Calculated properties

compound; symmetry; theory; result
NiAl3; P42/n; DFT-r2SCAN; "reflectance (450 nm) 65 %; reflectance (550 nm) 65 %; reflectance (633 nm) 68 %; reflectance (650 nm) 69 %"
Ba2In3Ga4Al; P-4m2; DFT-r2SCAN; "field gradient Vzz (Ba) 3.35 ×10²¹ V/m²; field gradient's asymmetry (Ba) 0.11; quadrupole coupling size (Ba) 19.1 MHz; highest NQR line (Ba) 9.57 MHz; field gradient Vzz (Al) -1.78 ×10²¹ V/m²; field gradient's asymmetry (Al) 0.00"